Task: estimate the PET-OMat-S (machine-learned potential) result for LaYBi2Se4 (P4/mmm) (remark: doubtful: the cell and its end members may not have kept one structure).
Answer: mixing enthalpy with respect to Pm-3m LaY3Se4 and Pm-3m LaBi3Se4 61.78 meV atom⁻¹